DFT results

Task: estimate the GW (G0W0 from PBE) result for GeSi2O6 (C2, no. 5) (biaxially strained by +1.5% in the (010) plane).
Answer: theoretical smallest direct gap 7.591 eV